Simulation summary

Ti4Cu2SbP5 [Fmm2, #42] by hybrid DFT (HSE06) (remark: doubtful) → formation energy referenced to the P-4m2 phases of CuTi2Sb3 and CuTi2P3 75.06 meV per atom